Calculations on CaSnBi [Cmcm] with r²SCAN+rVV10 yield a Fermi-level DOS including spin-orbit effects of 0.54 per eV per atom.
Calculations on Pt$_{6}$AlGe [P4/mmm] with DFT (r2SCAN) yield a Fermi-level DOS including spin-orbit effects of 0.41 per eV per atom.
Calculations on CsLiPaTe$_{4}$ [P2$_{1}$/m] with r²SCAN+rVV10 yield a Fermi-level DOS including spin-orbit effects of 0.26 per eV per atom.
Calculations on Sc$_{6}$VTe$_{2}$ [P$\bar{6}$2m] with DFT (r2SCAN) yield a Fermi-level DOS including spin-orbit effects of 0.57 per eV per atom.
Calculations on eta-carbide W$_{6}$Co$_{6}$C with DFT (r2SCAN) yield a Fermi-level DOS including spin-orbit effects of 0.76 per eV per atom and a cohesive energy including spin-orbit coupling of 6.21 eV per atom.
Calculations on Mg2IrPd [P4/mmm] with DFT (r2SCAN) yield a Fermi-level DOS including spin-orbit effects of 0.36 per eV per atom.
Calculations on V$_{12}$Sn$_{3}$Bi [Pmmm] with DFT (r2SCAN) yield a Fermi-level DOS including spin-orbit effects of 0.83 per eV per atom.
Calculations on Ti$_{3}$Ta$_{2}$Mn$_{3}$ [Immm] with DFT (r2SCAN) yield a Fermi-level DOS including spin-orbit effects of 1.04 per eV per atom and a cohesive energy including spin-orbit coupling of 4.87 eV per atom.
Calculations on LaYbSe$_{3}$ [Cmcm] with r²SCAN+rVV10 yield a Fermi-level DOS including spin-orbit effects of 0.41 per eV per atom.
Calculations on Ba$_{2}$EuIrO$_{6}$ [C2/m] with DFT (r2SCAN) yield a Fermi-level DOS including spin-orbit effects of 0.20 per eV per atom.
Calculations on TiTa$_{3}$Mo$_{2}$ [P4/mmm] with DFT (r2SCAN) yield a Fermi-level DOS including spin-orbit effects of 1.02 per eV per atom.
Calculations on Sr$_{2}$ZrOsO$_{6}$ [C2/m] with DFT (r2SCAN) yield a Fermi-level DOS including spin-orbit effects of 0.23 per eV per atom.
With DFT (r2SCAN), we obtain for ScMgIr$_{2}$ [P4/mmm] a Fermi-level DOS including spin-orbit effects of 0.33 per eV per atom and a cohesive energy including spin-orbit coupling of 5.36 eV per atom.
With DFT (r2SCAN), we obtain for MgHfZr$_{2}$N$_{4}$ [P2/m] a Fermi-level DOS including spin-orbit effects of 0.22 per eV per atom and a cohesive energy including spin-orbit coupling of 6.54 eV per atom.
Calculations on Ce$_{2}$Pt$_{3}$ZnSi$_{4}$ [P$\bar{4}$m2] with DFT (r2SCAN) yield a Fermi-level DOS including spin-orbit effects of 0.57 per eV per atom.
With DFT (r2SCAN), we obtain for Hf$_{4}$ZnIn$_{2}$ [Cmmm] a Fermi-level DOS including spin-orbit effects of 0.60 per eV per atom.
With DFT (r2SCAN), we obtain for Fe$_{6}$Ni$_{2}$Pt [C2/m] a Fermi-level DOS including spin-orbit effects of 0.61 per eV per atom and a cohesive energy including spin-orbit coupling of 4.75 eV per atom.
With DFT (r2SCAN), we obtain for MgCrAu$_{14}$ [P4/mmm] a Fermi-level DOS including spin-orbit effects of 0.31 per eV per atom.
With DFT (r2SCAN), we obtain for Hf4VSn3 [I4/mcm] a Fermi-level DOS including spin-orbit effects of 0.53 per eV per atom.
Calculations on Y$_{6}$Bi$_{2}$AsTe$_{3}$ [C2/m] with r²SCAN+rVV10 yield a Fermi-level DOS including spin-orbit effects of 0.35 per eV per atom.
Calculations on K2Hg2F7 [Cmmm] with DFT (r2SCAN) yield a Fermi-level DOS including spin-orbit effects of 0.58 per eV per atom.
With r²SCAN+U, we obtain for SrCo$_{2}$SbF$_{8}$ [P$\bar{1}$] a Fermi-level DOS including spin-orbit effects of 0.55 per eV per atom.
Calculations on Nb$_{4}$ZnSnC$_{2}$ [P$\bar{6}$m2] with DFT (r2SCAN) yield a Fermi-level DOS including spin-orbit effects of 0.51 per eV per atom.
Calculations on C14 WBe$_{2}$ [P6$_{3}$/mmc] with DFT (r2SCAN) yield a Fermi-level DOS including spin-orbit effects of 0.27 per eV per atom and a cohesive energy including spin-orbit coupling of 5.38 eV per atom.